r2SCAN meta-GGA run on (010) 180° DW in polar Pca21-phase ZrO2, with the tetragonal pattern reversed and the polar layers in register, which is locally Pbca (remark: not checked against measurements) finished: barrier for the whole wall to move one step, with oxygen staying in its cation tetrahedron = 470.1 mJ/m², polarization discontinuity across the wall, O retained in its cation tetrahedron = 103.1 μC/cm²